{"compound": "Be₂Zn₃S₄Se", "space_group": "R3m", "method": "GGA-PBEsol", "electron effective mass [m0]": 0.22}